OH-terminated amorphous SiO2 (4.1 OH nm⁻²), RuO4 adsorbed on a full inhibitor layer of CF3COOH (bound by CF3COOH + OH* → C2O2F3* + H2O; 3.4 per nm²), less one molecule per cell,, 1.45 nm² cell / r2SCAN+rVV10 (remark: not checked against measurements; one patch of a glass that a learned potential made; the slab has a lower form) / molecular ΔE_ads (negative for binding): -0.53 eV